Simulation summary

GGA-PBE predicts that ordered Mg0.2Cd0.8Te [Imm2, #44] has a formation energy per atom of -0.54 eV per atom.
GGA-PBEsol gives Si3Sb4 [P31c, #159] a formation energy per atom of 0.31 eV per atom.
MACE-MPA-0 (machine-learned potential) gives SrHfZn4Sb4 [P2/m] (remark: doubtful: it relaxed to a cell whose proportions differ from the given one's by over 8%) a formation energy per atom of -0.23 eV per atom.
PET-OMat-S (machine-learned potential) gives a two-dimensional structure of MoSe2 (molybdenum diselenide) a formation energy per atom of -0.69 eV per atom.